Computed values

formula	symmetry	theory	result
NiPSe	P213	r2SCAN meta-GGA	nearest neighbours (Ni–P) 2.31 Å; nearest neighbours (P–Se) 2.31 Å
GaIr4Ca2Si3	P-4m2	r2SCAN meta-GGA	nearest neighbours (Ir–Si) 2.39 Å; nearest neighbours (Ir–Ga) 2.47 Å; nearest neighbours (Ca–Ir) 3.14 Å
YbB4O7	Pmn21	r2SCAN meta-GGA	nearest neighbours (B–O) 1.42 Å; nearest neighbours (Yb–O) 2.45 Å
Sn2Pd8Te	I4/mmm	r2SCAN meta-GGA	nearest neighbours (Pd–Te) 2.69 Å; nearest neighbours (Pd–Sn) 2.78 Å; nearest neighbours (Pd–Pd) 2.80 Å
Ga2La3	C2/c	r2SCAN meta-GGA	nearest neighbours (Ga–Ga) 2.64 Å; nearest neighbours (La–Ga) 3.17 Å; nearest neighbours (La–La) 3.26 Å
AcLaO2Se	I4mm	r2SCAN meta-GGA	nearest neighbours (La–O) 2.37 Å; nearest neighbours (Ac–O) 2.45 Å; nearest neighbours (Ac–Se) 3.49 Å
C9H5ClFNO2S	P21/c	r²SCAN+rVV10	nearest neighbours (C–H) 1.08 Å; nearest neighbours (C–N) 1.31 Å; nearest neighbours (C–F) 1.34 Å; nearest neighbours (C–C) 1.37 Å; nearest neighbours (O–S) 1.43 Å; nearest neighbours (S–Cl) 2.07 Å
Zn5Ag2La	Immm	r2SCAN meta-GGA	nearest neighbours (Ag–Zn) 2.54 Å; nearest neighbours (La–Ag) 3.30 Å
bismuth oxysulphide (Bi2O2S)	I4/mmm	r2SCAN meta-GGA	nearest neighbours (Bi–O) 2.30 Å; nearest neighbours (Bi–S) 3.22 Å
GaRu6Nb5	C2/m	r2SCAN meta-GGA	nearest neighbours (Nb–Ru) 2.64 Å; nearest neighbours (Ru–Ga) 2.64 Å
Sn3Au8Sr3	Pnnm	r2SCAN meta-GGA	nearest neighbours (Au–Sn) 2.70 Å; nearest neighbours (Au–Au) 2.81 Å; nearest neighbours (Sr–Au) 3.23 Å
UNH	R-3m	r2SCAN meta-GGA	nearest neighbours (U–N) 2.26 Å; nearest neighbours (U–H) 2.36 Å
CuMg23Y6	Fm-3m	r2SCAN meta-GGA	nearest neighbours (Y–Cu) 2.81 Å; nearest neighbours (Mg–Mg) 2.92 Å
Y6CP2Se3	C2/m	r2SCAN meta-GGA	nearest neighbours (Y–C) 2.52 Å; nearest neighbours (Y–P) 2.76 Å; nearest neighbours (Y–Se) 2.87 Å
Fe2TiSi	Fm-3m	r2SCAN meta-GGA	nearest neighbours (Fe–Si) 2.44 Å; nearest neighbours (Fe–Ti) 2.44 Å
Mg2TaNb2O8	P-1	r2SCAN meta-GGA	nearest neighbours (Ta–O) 1.91 Å; nearest neighbours (Nb–O) 1.93 Å; nearest neighbours (Mg–O) 1.96 Å
CuRuLa2N	P4/mmm	r2SCAN meta-GGA	nearest neighbours (Ru–N) 1.91 Å; nearest neighbours (La–N) 2.61 Å; nearest neighbours (La–Cu) 3.23 Å
AlAgScLa	F-43m	r2SCAN meta-GGA	nearest neighbours (La–Ag) 3.16 Å; nearest neighbours (La–Al) 3.16 Å; nearest neighbours (Sc–Ag) 3.16 Å
lanthanum sulfofluoride (LaSF)	P-6m2	r2SCAN meta-GGA	nearest neighbours (La–F) 2.39 Å; nearest neighbours (La–S) 3.13 Å
Ir2TiHfLa	I-4m2	r2SCAN meta-GGA	nearest neighbours (Hf–Ir) 2.62 Å; nearest neighbours (Ti–Ir) 2.62 Å; nearest neighbours (La–Ir) 3.38 Å
PtMgGe	F-43m	r2SCAN meta-GGA	nearest neighbours (Mg–Pt) 2.62 Å; nearest neighbours (Pt–Ge) 2.62 Å
AlIn3Na4S8	R-3m	r2SCAN meta-GGA	nearest neighbours (Al–S) 2.50 Å; nearest neighbours (In–S) 2.62 Å; nearest neighbours (Na–S) 2.84 Å
titanium(IV) fluoride (TiF4)	I4/mmm	r²SCAN+rVV10	nearest neighbours (Ti–F) 1.78 Å
Sn5IrCa	P4/mmm	r2SCAN meta-GGA	nearest neighbours (Ir–Sn) 2.79 Å; nearest neighbours (Ca–Sn) 3.30 Å
Zn8Cu3Pt2	C2/m	r2SCAN meta-GGA	nearest neighbours (Cu–Cu) 2.40 Å; nearest neighbours (Pt–Zn) 2.45 Å; nearest neighbours (Zn–Zn) 2.45 Å; nearest neighbours (Cu–Zn) 2.46 Å
C16H16Br2O4S2	C2/c	r²SCAN+rVV10	nearest neighbours (C–H) 1.08 Å; nearest neighbours (C–C) 1.37 Å; nearest neighbours (C–O) 1.41 Å; nearest neighbours (C–S) 1.72 Å; nearest neighbours (C–Br) 1.87 Å
RhTcYbSi2	I-4m2	r2SCAN meta-GGA	nearest neighbours (Rh–Si) 2.38 Å; nearest neighbours (Tc–Si) 2.38 Å; nearest neighbours (Yb–Tc) 3.18 Å
ZnCuCsS2	Cmme	r²SCAN+rVV10	nearest neighbours (Cu–S) 2.15 Å; nearest neighbours (Zn–S) 2.37 Å; nearest neighbours (Cs–S) 3.52 Å
ThInLiBr6	P-31c	r²SCAN+rVV10	nearest neighbours (Li–Br) 2.75 Å; nearest neighbours (Th–Br) 2.85 Å; nearest neighbours (In–Br) 3.22 Å
Ti4HfTe8	C2	r²SCAN+rVV10	nearest neighbours (Ti–Te) 2.69 Å; nearest neighbours (Hf–Te) 2.81 Å
Al5InSrBa4	P-6m2	r2SCAN meta-GGA	nearest neighbours (Al–Al) 2.71 Å; nearest neighbours (Ba–Al) 3.51 Å; nearest neighbours (Sr–In) 3.51 Å
titanium(IV) selenide (TiSe2)	P-3c1	r²SCAN+rVV10	nearest neighbours (Ti–Se) 2.50 Å